formula	symmetry	system	theory	remark	result
wurtzite AlN	P63mc	interstitial Zn, charge +2, no free-carrier scattering, 1e20 defects/cm³	PBEsol (partly with r2SCAN force constants) + T-matrix and Boltzmann transport	the same calculation in r2SCAN missed its lab check on dopants that give free carriers; the defect's scattering is probably a little low	300 K lattice thermal conductivity k<sub>⊥c</sub> 113 W/(m K); κ<sub>L</sub> ∥ c at 300 K 101 W/(m K)
a-SiC:H (42 at.% H, Si<sub>40</sub>C<sub>44</sub>H<sub>60</sub>)	-	reaction Si-Si + H2O → Si-OH + H-Si of one molecule with one Si-Si bond, at one 2.31 Å bond picked as typical, with the attacked Si bonded to 1 H, 2 C and 1 Si, and the leaving Si to 2 C and 2 Si at angles of 103°, 113° and 114° to the bond	r2SCAN on r2SCAN+rVV10 geometries	not checked against measurements; the glass is a bond-switching model	relative energy ΔE of the reactant complex (free gas + empty glass = 0) -0.08 eV
gas-phase dissociative electron attachment e⁻ + CuCl(PMe3) → CuCl⁻ + PMe3	-	-	B2GP-PLYP-D3(BJ)//ωB97X-D3(BJ)	not checked against measurements	thermodynamic threshold energy at 0 K 1.13 eV
alpha-aluminum(III) oxide	#167	gold interstitial defect (Au<sub>i</sub>), net spin 0 μB at charge +1 and 1 μB at charge 0, in a metastable form at charge 0	DFT (r2SCAN)	one charge is never the lowest (negative U); it has rearranged away from the named sites; from an extrapolated curve; such values missed their lab check	E<sub>rel</sub> (q = 0, from the q = +1 geometry) 1.46 eV; S<sub>HR</sub> in charge state 0, from the geometry of charge state +1 42
hafnium iodide	#15	-	rev-vdW-DF2	not checked against measurements; has imaginary modes	Gibbs free energy of formation at 200 °C from solid Hf and I2 gas at 1 bar (harmonic approximation) -0.901 eV per atom; Gibbs free energy of formation at 300 °C from solid Hf and I2 gas at 1 bar (harmonic approximation) -0.840 eV per atom; Gibbs free energy of formation at 400 °C from solid Hf and I2 gas at 1 bar (harmonic approximation) -0.781 eV per atom
4H-SiC	P63mc	interstitial N next to interstitial N, 4H polytype, charge -2, Cs symmetry, local vibrational mode: the 6th highest of 6 found about its light atoms, in a phonon gap	DFT (r2SCAN)	further local modes may be missing	mode KE fraction on one C (1.44 Å from defect N) 0.05; fraction of the mode's kinetic energy on a nearby C atom (4th largest contribution among 4 such atoms) 0.04; higher of the kinetic energy distribution (KED) fractions for the 2 silicon atoms 1.85 Å from the defect's nitrogen 0.03; mode KE fraction on one Si at 1.85 Å from defect N (lower of 2 values) 0.02
CaF2(111)	-	reaction Ca* + 2 F* + Al(CH3)3(g) → Ca vacancy + CaF(CH3)(g) + AlF(CH3)2(g) at a top Ca atom (originally bonded to 7 F), 1.52 nm² cell	r2SCAN+rVV10	this method missed its lab check on which materials etch	overall reaction energy per removed atom 7.16 eV
beta-trisilicon tetranitride	#176	scandium atom occupying a silicon lattice site (Sc<sub>Si</sub>), in its lowest form at each charge	DFT (r2SCAN)	not checked against measurements	acceptor level (0/1-) above E<sub>v</sub> 0.16 eV; pressure coefficient of the energy separation from the VBM up to the (0/-1) level 0 meV/GPa; d[E<sub>C</sub> − ε(0/-1)]/dP 15 meV/GPa
the reaction CH3OH* → CH2OH* + H* on Mo(110) precovered with 2.3 (Cp) per nm²	-	1.75 nm² cell	harmonic transition-state theory on rev-vdW-DF2	this method missed its lab check on clean surfaces' barriers	log₁₀ of the forward rate constant k<sub>f</sub> (s⁻¹) at 200 °C 6.2; log₁₀ of the forward rate constant k<sub>f</sub> (s⁻¹) at 300 °C 7.3; log₁₀ of the forward rate constant k<sub>f</sub> (s⁻¹) at 400 °C 8.1; log10 of the reverse rate constant in s⁻¹ at 300 °C, per site at unit coverages 2.2
anatase TiO2 with 1 Be for Ti and 1 interstitial Be in 16 formula units	-	lowest arrangement found, stress-free, space group P1, the ideal anatase cell's axes a ≤ b	DFT-LDA	not checked against measurements	cell length a 3.741 angstrom; cell parameter along the b axis 3.746 angstrom; unit cell parameter c 9.446 angstrom; V<sub>f</sub>.u. 33.09 Å^3; maximum deviation of the cell angles from 90° 0.1 °
substitutional Cl on the Ru site at the Σ3 (111)[1-10] symmetric tilt grain boundary of CsCl-type RuAl	-	one solute atom per 0.62 nm²	DFT (r2SCAN)	not checked against measurements	ΔE<sub>seg</sub> for the lowest-energy segregation site, bulk RuAl substitutional reference (negative = attractive) -0.89 eV
an O vacancy near the interface of amorphous HfO2 on amorphous InGaZnO4	-	2.6 Å into the amorphous InGaZnO4 from interface 2, total charge +2, reaction: H in the O vacancy + H on a nearby anion → the vacancy + H2	DFT (r2SCAN)	one path at one site in one model; the end was held apart, and is no minimum; the H2 is bound to the site; a doubtful saddle; no saddle lies above both ends; not checked against measurements	reverse reaction barrier 0.00 eV